Computed values

compound & symmetry & case & functional & calculated electronic band gap [eV] & experiment \\
\hline
(10-10)-oriented Ta2Nb surface & #164 & 12.0 Å thin film & SCAN & 0.0 & - \\
RaF2 & Fm-3m & - & HSE & 7.9 & - \\
Zn2In2O5 & R3m & (11-20) surface, 6.9 Å film & HSE & 2.4 & Zn2In2O5 (phase not stated): band gap = 2.8 eV (n-type conducting) \\
(010)-oriented La3NPBi surface & #11 & 4.3 Å thin film & vdW-DF-cx & 0.3 & - \\
NbMo5 & C2/m & (010) surface, 4.5 Å film & HSE & 0.0 & - \\
K2O & P42/mnm & - & PBEsol+D3 & 0.7 & - \\
(11-20)-oriented AgAuPdSn surface & #156 & 6.2 Å thin film & HSE03 & 0.0 & - \\
Mn4GeS8 & - & (001)-oriented film, ca. 14 Å thick, in the ordered crystal's own setting, outermost S sites occupied by O & GGA-PBEsol & 0.0 & - \\
Ba2SrLu2O5Te & #139 & - & GGA-PBEsol & 2.3 & - \\
GeAs2 & Pbam & sheet, 1 layer & PBEsol+D3(BJ) & 1.2 & bulk GeAs2 (orthorhombic GeAs2 type, Pbam): band gap = 1.06 eV \\
HfZrAg2 & - & (110)-oriented film, ~7 Å thick, outermost Zr replaced by Nb & HISS & 0.0 & - \\
(100)-oriented La2Pt2In surface & #127 & 7.8 Å thin film & HSE & 0.0 & - \\
(110)-oriented Sc4FeAl3 surface & #123 & 4.5 Å thin film & GGA-PBEsol & 0.0 & - \\
(001)-oriented ScPtAl surface & #62 & 15.0 Å thin film & HSE & 0.0 & - \\
Pb3Hg3SeS5 & #8 & - & MS0 & 1.1 & - \\
(100)-oriented BaMgBiH surface & #129 & 4.7 Å thin film & HSE & 1.6 & - \\